compound  symmetry  case  method  result
rhombohedral LaY4N5  R-3m  biaxial ε∥ = +2%, (0001) plane  HSE06  calculated VBM–CBM gap 0.97 eV
trigonal ordered Ge0.875Si0.125  P3m1  -  PBEsol  E_f 0.01 eV atom⁻¹
ferroelectric LiTaO3  R3c  started as R3c  revPBE  total-energy difference E − E_C2/c -20.87 meV atom⁻¹
rhombohedral SbFeNi2O6  R3  -  PBE  lattice parameter a 5.115 Å; c-axis lattice parameter 13.83 Å; crystal density 6.214 g/cm^3; average nearest-neighbor distance 1.967 Å